DFT results

| compound | system | method | remark | result |
|---|---|---|---|---|
| amorphous oxide with a metal composition of In:Ga:Zn = 1:2:1 | Zn atom (bonded to 6 O at 1.99 to 2.36 Å), undefected host, quenched structure no. 7 | HSE06 on r2SCAN geometries | such values missed their lab check; a learned potential made the glass | quadrupole coupling C_Q of ⁶⁷Zn -22.0 MHz |
| HfO<sub>2</sub> (amorphous, 6.7 surface OH per nm²) | surface Hf atom (bonded to 6 O, and to Cl of the adsorbate; 3.1 Å below the adsorbate-free surface's top heavy atom) beside the adsorbed product of the step O-H* + ZrCl4 → O-ZrCl3* + HCl, surface concentration Γ = 0.84 nm⁻² | HSE06 ΔSCF on r2SCAN+rVV10 geometries | its lab check passed, but had no case like this; one small patch, and a learned potential made the glass; its calibration, in a metal, may not carry over; the product may have lower forms; less sure for a transition metal in a compound | core-level Hf 4f7/2 binding energy (from the vacuum level of the adsorbate-free surface, calibrated to one measured line) 21.07 eV |
| amorphous In-Ga-Zn oxide (In:Ga:Zn = 1:1:4) | Zn atom (neighbours O at 1.97, 1.99, 2.27 and 2.29 Å; H at 1.64 Å; nearest metal Ga at 2.87 Å; 1.64 Å from the defect) at interstitial H (charge -1; as H on metal; nearest metals Zn at 1.6 Å, Zn at 1.7 Å, In at 2.9 Å, In at 2.9 Å and Zn at 3.0 Å) | r2SCAN ΔSCF | not checked against measurements; a learned potential made the glass; usually not the lowest form at this charge; without the cell's charged background, about 0.2 eV higher per unit of positive charge | core-level Zn 2p binding-energy shift (relative to its element's mean in the defect-free film) 0.20 eV |
| interstitial H near the interface of amorphous HfO2 on amorphous Al2O3 | 1.1 Å into the amorphous Al2O3 from interface 1, bonded to 1 O at charge +1, bonded to 1 Al + 1 Hf at charge -1 | hybrid DFT (HSE06) | one site in one model; a metastable level; its depth differs with its charge; this method missed its lab check | transition level above valence band of amorphous HfO2 (+1/0) 5.33 eV; transition level below conduction band of amorphous HfO2 (+1/0) 0.22 eV; transition level above valence band of amorphous Al2O3 (+1/0) 5.44 eV; transition level below conduction band of amorphous Al2O3 (+1/0) 0.00 eV |
| (101) surface of α-cristobalite SiO<sub>2</sub> with a single-silanol density of 4.9 nm⁻² | W atom (in CH3F4W; bonded to 4 F and C, and to O of the surface) of the adsorbed product of the step O-WF5* + AlMe3 → O-WMeF4* + AlMe2F (earlier: WF6 binds at O-H and loses F as HF), surface concentration Γ = 0.61 nm⁻² | HSE06 ΔSCF on r2SCAN+rVV10 geometries | its lab check passed, but had no case like this; its calibration, in a metal, may not carry over; the product may have lower forms; less sure, as electrons probably drifted into a level that the hole pulls down; functionals disagree widely; less sure for a transition metal in a compound | core-level W 4f7/2 binding energy (from the vacuum level of the adsorbate-free surface, calibrated to one measured line) 43.54 eV |
| corundum-type Ga<sub>2</sub>O<sub>3</sub> | Mg interstitial, direction-averaged, q = +2, n<sub>def</sub> = 1e20 cm⁻³, carrier-phonon scattering not included | r2SCAN + T-matrix and Boltzmann transport | this method missed its lab check on dopants that give free carriers; the defect's scattering is probably a little low | reduction of the lattice thermal conductivity at 300 K 18 %; added thermal resistivity at 300 K 13 m K/kW |
| vacancy on an O site in a stack of m-HfO<sub>2</sub>(001) with Ti<sub>3</sub>AlC(001) electrodes on both sides | within the monoclinic HfO<sub>2</sub> layer, d = 4.3 Å from the electrode's outermost plane, interface 2, 4 Hf neighbours, 7.5×10¹³ cm^-2 | hybrid DFT (HSE06) | one site in one model; includes a false magnetism of the electrode; not checked against measurements | formation energy at the electrode's Fermi level (against O2 molecules) 6.30 eV; scavenging energy to move this site's O into the electrode (negative if favourable) (between the electrode's inner atoms) 2.31 eV; scavenging energy to move this site's O into the electrode (negative if favourable) (in a vacancy of C that the electrode already has) 1.03 eV; energy to move this site's O to the nearer interface (negative if favourable) 0.99 eV |
| bare Co(0001) | reaction NH3 → NH2* + H* (dissociative adsorption), 0.84 nm² cell | RPBE//r2SCAN+rVV10 | not checked against measurements | adsorption energy before reaction (negative if bound) -0.42 eV; reaction energy (from the separated reactants to the product) -0.08 eV; reaction energy (from the separated reactants to the product, at the best site found) -0.16 eV |
| antipolar orthorhombic (Pbca) Hf0.5Zr0.5O2 with Sc on 6.25% of the cation sites and W on 3.12% of the cation sites | stress-free, one quasi-random Zr15Hf14Sc2WO64 cell | DFT (r2SCAN) | not checked against measurements | theoretical band gap (counting any defect levels) 2.95 eV |
| GaAs(110) (clean surface) | etch step (*As)(*Br)GaBr2 → the surface without it + GaBr3(g) (GaBr3 leaving; once the site has reacted with 3 Br2), 1.35 nm² surface cell | r2SCAN+rVV10 | - | zero-point correction to the reaction energy (to the separated products) -0.02 eV |
| pristine Ru(0001) | band of the symmetric C-H stretch of CH3 bonded to three Ru (one mode per cell) at the reacting site after the step GaMe3 → GaMe2* + Me*, cell area 1.0 nm² | r2SCAN+rVV10 | the product may have lower forms | mean length of the stretching bonds 1.117 Å; Cartesian force constant between the bond's two atoms (along the bond) 24.6 eV/Å² |
| amorphous oxide with a metal composition of In:Ga:Zn = 5:1:6 | O atom (bonded to 3 In and 1 Zn; 3.24 Å from the defect) at interstitial H (charge +1; as a hydroxyl; nearest metals In at 2.6 Å, In at 2.6 Å, Zn at 2.7 Å, Zn at 2.7 Å and In at 3.0 Å) | DFT (r2SCAN) | such values missed their lab check; a learned potential made the glass | quadrupole coupling C_Q of ¹⁷O 2.89 MHz; field-gradient asymmetry η 0.36 |
| amorphous oxide with a metal composition of In:Ga:Zn = 1:3:2 | Ga atom (bonded to 5 O; 2.51 Å from the defect) at interstitial H (charge +1; as a hydroxyl; nearest metals Ga at 2.5 Å, Ga at 2.5 Å, Ga at 3.3 Å, Zn at 3.4 Å and Ga at 3.5 Å) | HSE06 on r2SCAN geometries | such values missed their lab check; a learned potential made the glass; the sign means little, as η is near 1 | quadrupole coupling C_Q of ⁷¹Ga 7.8 MHz |
| uncoated rutile-phase TiO<sub>2</sub>(110) | ordered monolayer of the amine C4H11N (R-NH2 → RNH2*, R = butyl), 5.23 molecules/nm², 2 per cell | r2SCAN+rVV10 on rev-vdW-DF2 geometries | this kind of calculation missed its lab check; sensitive to the slab's thickness; such changes were mostly too negative; not every molecule is bonded to the surface | change in work function on coating (the step in the vacuum level, with no band bending) -1.83 eV |
| perovskite BaTiO<sub>3</sub> with 1 Al and 1 Nb both substituting for Ti per 8 formula units | space group Cm, lowest-energy configuration sampled, fully relaxed at zero pressure | r2SCAN+rVV10 | not checked against measurements | theoretical band gap 2.24 eV |
| amorphous oxide with a metal composition of In:Ga:Zn = 5:1:3 | O atom (of a hydroxyl; neighbours Zn at 2.20 Å (which has 5 O), In at 2.25 Å (6 O), In at 2.32 Å (5 O), In at 2.46 Å (6 O); H at 0.975 Å; 0.98 Å from the defect) at interstitial H (charge +1; as a hydroxyl; nearest metals Zn at 2.6 Å, In at 2.6 Å, In at 2.7 Å, In at 2.7 Å and In at 2.8 Å) | DFT (r2SCAN) | such values missed their lab check; a learned potential made the glass | quadrupole coupling C_Q of ¹⁷O -5.64 MHz; field-gradient asymmetry η 0.25 |